Calculations on a Ga atom (bonded to 4 O; 3.79 Å from the defect) at an O vacancy (charge +2; the missing O was bonded to 1 In, 1 Ga and 2 Zn; nearest metals Zn at 2.4 Å, In at 2.5 Å, Zn at 2.7 Å, Zn at 2.9 Å and Ga at 3.0 Å) in a-InGaZnO (In:Ga:Zn = 1:1:2) with r2SCAN (remark: such values missed their lab check; a learned potential made the glass; includes a lasting rearrangement of the glass) yield a quadrupole coupling C_Q of ⁷¹Ga of -10.8 MHz and a field-gradient asymmetry η of 0.67.
Calculations on a surface N atom (bonded to 2 H and 2 Si; donating 2 H bonds to N; 1.4 Å below the adsorbate-free surface's top heavy atom) beside the adsorbed product of the step N-TaCl4* + NH3 → N-TaCl3(NH2)* + HCl (earlier: TaCl5 binds at N-H and loses Cl as HCl) on β-Si3N4(0001) with 6.0 NH2 and 6.0 NH per nm² (coverage 0.67 per nm²) with r2SCAN on r2SCAN+rVV10 geometries (remark: the product may have lower forms) yield a Bader charge of N (ground state) of -1.84 e and a Bader charge of N (with the core hole, counting its charge) of -1.57 e.
With ωB97M-V//ωB97X-D3(BJ), we obtain for the gas-phase dissociative ionization e⁻ + nBuOH → CH3CH2CH2CH2O + H⁺ + 2 e⁻ (parent molecule: 1-butanol) a thermochemical threshold energy at 0 K of 17.78 eV.
Calculations on an In atom (bonded to 5 O; to 6 O without the defect; 2.22 Å from the defect) at an O vacancy (charge +2; the missing O was bonded to 2 In and 1 Zn; nearest metals In at 1.9 Å, Zn at 2.0 Å, In at 2.2 Å, In at 3.0 Å and In at 3.2 Å) in amorphous In-Zn mixed oxide with a molar In-to-Zn ratio of 5:1 with r2SCAN (remark: such values missed their lab check, which had only other elements; a learned potential made the glass; the structure isn't a minimum in HSE06) yield a quadrupole coupling C_Q of ¹¹⁵In of -307 MHz and a field-gradient asymmetry η of 0.75.
Calculations on an O atom (bonded to 1 In and 2 Ga; 3.83 Å from the defect) at interstitial H (charge +1; as a hydroxyl; nearest metals Ga at 2.3 Å, Ga at 2.5 Å, Zn at 2.6 Å, In at 2.7 Å and Zn at 3.2 Å) in a-InGaZnO (In:Ga:Zn = 2:2:1) with r2SCAN (remark: such values missed their lab check; a learned potential made the glass) yield a quadrupole coupling C_Q of ¹⁷O of 3.94 MHz and a field-gradient asymmetry η of 0.30.
Calculations on the dipolar dissociation (DD) channel e⁻ + CFClI2 → F⁻ + [CClI2]⁺ + e⁻ (gas phase) with CCSD(T)//ωB97X-D3(BJ) (remark: not checked against measurements) yield a thermochemical threshold energy at 0 K of 8.55 eV.
Calculations on (CH3)2NNH2(a) → N(CH3)2(a) + NH2(a) on the ruthenium (0001) surface with rev-vdW-DF2 yield a N-N distance in the transition state (breaking bond) of 1.93 Å, a magnitude of the transition state's imaginary frequency (rigid slab) of 341 cm-1, a net Bader charge on the adsorbate in the transition state of -0.11 e and a zero-point correction to the forward barrier of -0.11 eV.
Calculations on an O atom (bonded to 2 In and 2 Zn at 1.86 to 2.22 Å) in non-crystalline InGaZnO4 formed by cooling at 3 kelvin per picosecond (sample 2, generated by quenching, no defect introduced) with HSE06 on r2SCAN geometries (remark: such values missed their lab check; a learned potential made the glass) yield a quadrupole coupling C_Q of ¹⁷O of -2.49 MHz.
With transition-state theory on optB88-vdW//r2SCAN+rVV10, we obtain for the reaction HfCl4 → HfCl3* + Cl* at a full inhibitor layer of HCOOH (bound by HCOOH → CHO2* + ½ H2; 7.4 per nm²), less one molecule per cell, on clean W(110) (A = 1.48 nm², P = 10 Pa) (remark: not checked against measurements; with estimated vibrations) a Arrhenius activation energy of the reaction from the adsorbed state (250 °C) of 1.09 eV, a log10 of the rate constant of the reaction from the adsorbed state in s⁻¹ (250 °C) of 2.6, a log10 of the reverse rate constant in s⁻¹ (250 °C) of 11.9 and a log10 of the forward rate per site in s⁻¹, ignoring the reverse reaction (250 °C) of 2.6.
Calculations on the gas-phase dissociative ionization e⁻ + SnMe(NMe2) → SnMe⁺ + NMe2 + 2 e⁻ with PBE0-D3(BJ)//ωB97X-D3(BJ) (remark: not checked against measurements) yield a thermochemical threshold energy at 0 K of 9.39 eV.
With rev-vdW-DF2, we obtain for solid Cu(C7H10)(C5F7O2) (C7H10 has SMILES C=C(C)C#CCC, C5F7O2 has SMILES O=C(C(F)=C([O-])C(F)(F)F)C(F)(F)F) (molecular crystal, space group P21/c, Z = 4 in the primitive cell) (remark: this method missed its lab check on differences between like compounds; this functional's sublimation energies depend on the pseudopotentials) a static sublimation energy (no vibrations) of 112.5 kJ/mol, a sublimation enthalpy at 298 K of 107.6 kJ/mol, an energy to separate the crystal into unrelaxed molecules of 115.1 kJ/mol and an energy change of a free molecule on relaxing from its shape in the crystal of -2.6 kJ/mol.
With r2SCAN (VASP), we obtain for Ga-site Ca at the (111) ESF in gallium(III) arsenide (GaAs) (F-43m) (defect charge of -1) a Bader charge of Ca (on the site nearest the fault plane) of 1.4 e, a shortest Ca-As distance (on the site nearest the fault plane) of 2.735 Å, a displacement of Ca off its site (on the site nearest the fault plane) of 0.16 Å, a Bader charge of Ca (far from the fault) of 1.4 e, a shortest Ca-As distance (far from the fault) of 2.729 Å and a displacement of Ca off its site (far from the fault) of 0.04 Å.
Calculations on the reaction O-[C4H12NSi]* + HfCp(OMe)3 → O-Hf(C5H5)(OMe)2* + [C4H12NSi]OMe (HfCp(OMe)3 = (cyclopentadienyl)trimethoxohafnium) at a full inhibitor layer of bis(dimethylamino)dimethylsilane (bound by SiMe2(NMe2)2 + H* → SiC4H12N* + C2H7N; 2.1 per nm²), less one molecule per cell, on amorphous SiO2 with 4.1 OH/nm² (supercell area of 1.45 nm²) with rev-vdW-DF2//r2SCAN+rVV10 (remark: not checked against measurements; from a constrained structure, not a true saddle; one patch of a glass that a learned potential made; the reference layer relaxed to a lower form; the slab has a lower form) yield a transition-state energy (relative to the separated reactants) of 0.85 eV and an activation barrier (from the adsorbed state) of 1.64 eV.
With a collision-limit estimate on PBE0-D3(BJ), we obtain for the gas-phase reaction BiMe3 → BiMe2 + Me (remark: not checked against measurements) a log10 of an upper bound on the high-pressure rate constant in s⁻¹ (200 °C) of -5.0, a log10 of an upper bound on the high-pressure rate constant in s⁻¹ (300 °C) of -0.9 and a log10 of an upper bound on the high-pressure rate constant in s⁻¹ (400 °C) of 1.9.
Calculations on Ir(cyclo[C(CHCH3)CHCHCHCH])(cod) adsorbed on Ir(211) (cod: 1,5-cyclooctadiene) with rev-vdW-DF2 yield a net Bader charge on the adsorbate of -0.24 e, a work function change on adsorption (one adsorbate per 1.82 nm²) of -1.06 eV and a highest harmonic wavenumber of the adsorbate of 3123 cm-1.
With HSE06, we obtain for N on O's site in amorphous In-Ga-Zn oxide (In:Ga:Zn = 5:1:6) (at an O site originally bonded to In at 2.03 Å, Zn at 2.05 Å, In at 2.09 Å, Zn at 2.44 Å) (remark: a learned potential made the glass; not checked against measurements, and a related check on crystals missed; a single hole may be bound too weakly; one site in one model) a transition level below conduction band (+1/0) of 0.11 eV, a transition level below conduction band (0/-1) of 0.50 eV, a transition level above valence band (+1/0) of 2.09 eV and a transition level above valence band (0/-1) of 1.71 eV.